| formula | system | method | remark | thermochemical threshold energy at 0 K [eV] |
|---|---|---|---|---|
| gas-phase dissociative electron attachment e⁻ + SnH3(tBu) → SnH3 + tBu⁻ | - | ωB97M-V//ωB97X-D3(BJ) | not checked against measurements | 2.62 |
| IrCl⁺ + PF<sub>3</sub> + 2e⁻ channel in electron ionization of gas-phase IrCl(PF<sub>3</sub>) | - | ωB97M-V//ωB97X-D3(BJ) | not checked against measurements | 11.27 |
| gas-phase dissociative electron attachment e⁻ + FeCp(SiH3)(CO)2 → Fe(SiH3)(CO)2 + Cp⁻ | - | B2GP-PLYP-D3(BJ)//ωB97X-D3(BJ) | not checked against measurements; the double hybrid and the other functionals disagree; a ground state's spin is unsure | 3.39 |
| the gas-phase dissociative ionization e⁻ + GaMe(OH2) → GaMe⁺ + H2O + 2 e⁻ | - | ωB97M-V//ωB97X-D3(BJ) | not checked against measurements | 8.02 |
| the gas-phase dissociative electron attachment e⁻ + Bi(NH2)2 → Bi(NH2) + NH2⁻ | - | ωB97M-V//ωB97X-D3(BJ) | not checked against measurements | 1.31 |
| gas-phase negative ion formation via e⁻ + BHFCl → BFCl + H⁻ | - | PBE0-D3(BJ)//ωB97X-D3(BJ) | not checked against measurements | 3.76 |
| reaction CH<sub>2</sub>Br<sub>2</sub>(g) + e⁻ → CH<sub>2</sub>Br⁺(g) + Br(g) + 2e⁻ | - | r2SCAN-D4//ωB97X-D3(BJ) | - | 11.41 |
| electron-impact fragmentation of B<sub>2</sub>Cl<sub>4</sub> gas into the cation BCl<sub>2</sub>BCl⁺ and the atomic anion Cl⁻ | parent molecule: diboron tetrachloride | PBE0-D3(BJ)//ωB97X-D3(BJ) | not checked against measurements | 8.83 |
| gas-phase ion-pair formation e⁻ + SiMeCl → SiMe⁺ + Cl⁻ + e⁻ | - | ωB97M-V//ωB97X-D3(BJ) | not checked against measurements | 7.84 |
| the gas-phase dissociative electron attachment e⁻ + RhF(NH2) → Rh(NH2) + F⁻ | - | PBE0-D3(BJ)//ωB97X-D3(BJ) | not checked against measurements; a ground state's spin is unsure | 0.99 |
| gas-phase dissociative ionization e⁻ + YMeCl2 → YCl2 + CH3⁺ + 2 e⁻ | - | CCSD(T)//ωB97X-D3(BJ) | not checked against measurements | 12.70 |
| the gas-phase dissociative ionization e⁻ + Si(tBu)Cl3 → SiCl3 + tBu⁺ + 2 e⁻ | - | ωB97M-V//ωB97X-D3(BJ) | not checked against measurements | 10.34 |
| electron-capture-induced dissociation of vapor-phase In(OH) into OH and In⁻ | - | CCSD(T)//ωB97X-D3(BJ) | not checked against measurements; an atom's spin-orbit lowering may be too small | 3.74 |
| gas-phase negative ion formation via e⁻ + VO<sub>2</sub>Br → VOBr + O⁻ | - | PBE0-D3(BJ)//ωB97X-D3(BJ) | not checked against measurements | 3.65 |
| gas-phase negative ion formation via e⁻ + GeF<sub>2</sub> → GeF + F⁻ | - | PBE0-D3(BJ)//ωB97X-D3(BJ) | not checked against measurements | 2.28 |
| the gas-phase dissociative electron attachment e⁻ + HfF(NMe2)2 → Hf(NMe2)2⁻ + F | - | PBE0-D3(BJ)//ωB97X-D3(BJ) | not checked against measurements | 6.66 |
| gas-phase EI fragmentation pathway AlF(NH<sub>2</sub>) + e⁻ → Al(NH<sub>2</sub>) + F⁺ + 2e⁻ | - | PBE0-D3(BJ)//ωB97X-D3(BJ) | not checked against measurements | 22.32 |
| dissociative electron attachment to gas-phase AlCl₃(NH₃) yielding Cl⁻ and AlCl₂(NH₃) | - | ωB97M-V//ωB97X-D3(BJ) | not checked against measurements | 1.87 |
| the gas-phase dissociative electron attachment e⁻ + MoCp(OMe) → Mo(OMe)⁻ + Cp | - | ωB97M-V//ωB97X-D3(BJ) | not checked against measurements | 3.47 |
| gas-phase dissociative ionization e⁻ + InMe2(OH) → InMe2⁺ + OH + 2 e⁻ | - | CCSD(T)//ωB97X-D3(BJ) | not checked against measurements | 9.90 |
| gas-phase ion-pair formation e⁻ + Pd(allyl)2 → Pd(allyl)⁺ + allyl⁻ + e⁻ | - | PBE0-D3(BJ)//ωB97X-D3(BJ) | not checked against measurements | 8.87 |
| gas-phase negative ion formation via e⁻ + SbCl<sub>2</sub>(NCO) → SbCl(NCO) + Cl⁻ | - | ωB97M-V//ωB97X-D3(BJ) | not checked against measurements | -0.21 |
| gas-phase ion-pair formation e⁻ + ZrCl3(OEt) → ZrCl3⁻ + OEt⁺ (rearranged) + e⁻ | - | r2SCAN-D4//ωB97X-D3(BJ) | not checked against measurements; a ground state's spin is unsure | 9.98 |
| dissociative electron attachment to gas-phase IrI(CO)₂ yielding Ir(CO)₂⁻ + I | - | B2GP-PLYP-D3(BJ)//ωB97X-D3(BJ) | not checked against measurements | 0.58 |